Calculated properties

According to r2SCAN, Li6Mn2O5 (P-1) has a D_calc of 2.98 g cm⁻³, an energy above the convex hull of competing phases of 62 meV atom⁻¹ and a crystal binding energy relative to isolated atoms of 4.23 eV/atom.

At the HSE06 level, AcTlSe2 (Fm-3m) shows a calculated lowest direct bandgap of 2.24 eV.

According to PBE, AlPO4 (Cmcm) has a formation energy from the elements of -2.53 eV/atom. When AlPO4 (phase not stated) is measured, the formation enthalpy is -1733.8 kJ/mol, or -2.9949 eV/atom (single crystal, 298 K).

According to r2SCAN+rVV10, Y2CBr2 (R-3m) has a net magnetic moment μ of 0.00 μB per atom.

At the r2SCAN level, AuLaNa2O3 (P4/mmm) shows a formation energy from the elements of -2.04 eV/atom.

At the PBE level, InPdMg2 (Fm-3m) shows a formation energy from the elements of -0.36 eV/atom.

According to r2SCAN, TcTiPb2O6 (C2/m) has a magnetization of 0.00 T and a FM stabilisation energy against the most favourable competing order of -89 meV per magnetic atom.

At the r2SCAN+rVV10 level, Rb3Lu3Te2S4 (R-3m) shows a volume per atom of 28.6 Å^3/atom.